Calculated properties

Calculations on vacancy-mediated Si diffusion in hafnium boride HfB$_{2}$ [P6/mmm, #191] (at a Hf lattice site with a paired Hf vacancy, rich limits bounded by the pure elements or by spontaneously forming vacancies, no competing compounds included) with optB86b-vdW on r2SCAN geometries (remark: the same calculation in r2SCAN missed its lab check; may not be converged with the cell's size; diffusion in real samples may be far faster) yield an activation energy of diffusion with equilibrium vacancies (Hf-rich) of 8.49 eV and an activation energy of diffusion with equilibrium vacancies (B-rich) of 5.36 eV.

With HSE06, we obtain for Ca at the Ge position (CaGe) in cristobalite-like GeSe$_{2}$ [I$\bar{4}$2d, #122] a distance from the Ca atom to its nearest neighbour, Se (charge 0) of 2.74 Å, a displacement of the Ca atom from the lattice site (charge 0) of 1.95 Å, a distance from the Ca atom to its nearest neighbour, Se (charge -2) of 2.77 Å and a displacement of the Ca atom from the lattice site (charge -2) of 0.03 Å.